Formula; Space group; System; Method; Remark; Result
Zn4S3Se; Pmc21; Ga substituting for Zn (site 2 of 4), 1 in 16; r²SCAN+D3(BJ); doubtful: it includes the strain energy of another functional's geometry; substitution energy 1.83 eV
Sc2RuCo; P4/mmm; Co-site Mn (MnCo), 1 in every 8 substituted; PBEsol; -; substitution energy 0.82 eV
Ga4Al3N5P2; Cm; neutral Ga vacancy (VGa) (site 2 of 4), 28 atoms per supercell, pure elements as reference; HSE06; doubtful: it includes the strain energy of another functional's geometry; formation energy 6.34 eV
BaCu4O4; P4/nbm; Ba-site Rb (RbBa), 1 in every 4 substituted; r²SCAN; -; "density of states within about 0.4 eV of the Fermi level 0.581 states/eV per atom; spin polarisation near the Fermi level -58.81 %; net spin moment of the cell 8.999 μB; largest spin moment on one atom 0.379 μB"